Simulation summary

r²SCAN + T-matrix and Boltzmann transport gives chromium on the carbon site (Cr$_\text{C}$) in beta-silicon carbide (+2 charge state with 2 unpaired spins, chromium displaced to an interstitial-like position next to its vacated site, excluding scattering by free carriers) (remark: this method missed its lab check on dopants that give free carriers; the defect's scattering is probably a little low; leaves out scattering by the defect's spin or reorientation; may not be converged in the phonon mesh; rough, as a distortion around the defect is nearly unstable; the force constants are rough) a threshold defect concentration (lowering the lattice thermal conductivity at 300 K by 10%) of 1.7e+18 cm⁻³ and a threshold defect concentration (lowering the lattice thermal conductivity at 300 K by 50%) of 2.5e+19 cm⁻³. PBEsol (partly with r²SCAN force constants) + T-matrix and Boltzmann transport predicts that Zr on Al's site in wurtzite AlN in P63mc (charge -1, 2 unpaired electrons, no free-carrier scattering, averaged over directions) (remark: the same calculation in r2SCAN missed its lab check on dopants that give free carriers; the defect's scattering is probably a little low; leaves out scattering by the defect's spin or reorientation; from a small supercell, whose images affect the defect strongly) has a threshold defect concentration (lowering the lattice thermal conductivity at 300 K by 10%) of 2.2e+18 cm⁻³ and a threshold defect concentration (lowering the lattice thermal conductivity at 300 K by 50%) of 3.7e+19 cm⁻³. r²SCAN + T-matrix and Boltzmann transport predicts that cobalt on the silicon site (Co$_\text{Si}$) in zinc-blende GeSi (modeled as ordered, uncharged defect, 1 unpaired e⁻) (remark: this method missed its lab check; leaves out scattering by the defect's spin or reorientation; rough, as its electronic state depends on the k-points; the real, disordered material conducts heat much less well) has a threshold defect concentration (lowering the lattice thermal conductivity at 300 K by 10%) of 6.8e+17 cm⁻³ and a threshold defect concentration (lowering the lattice thermal conductivity at 300 K by 50%) of 1.7e+19 cm⁻³. HSE06 (partly with r²SCAN force constants) + T-matrix and Boltzmann transport gives bismuth on the gallium site (Bi$_\text{Ga}$) in monoclinic gallium oxide (octahedral Ga site, neutral charge state, directionally averaged) (remark: the same calculation in r2SCAN missed its lab check) a threshold defect concentration (lowering the lattice thermal conductivity at 300 K by 10%) of 1.5e+19 cm⁻³ and a threshold defect concentration (lowering the lattice thermal conductivity at 300 K by 50%) of 3e+20 cm⁻³. HSE06 (partly with r²SCAN force constants) + T-matrix and Boltzmann transport gives titanium in an interstitial position (Ti$_\text{i}$) in cubic boron arsenide in #216 (q = +1, 2S = 3, no scattering by free electrons or holes) (remark: the same calculation in r2SCAN missed its lab check on dopants that give free carriers; leaves out scattering by the defect's spin or reorientation) a threshold defect concentration (lowering the lattice thermal conductivity at 300 K by 10%) of 2.5e+17 cm⁻³ and a threshold defect concentration (lowering the lattice thermal conductivity at 300 K by 50%) of 2.7e+18 cm⁻³.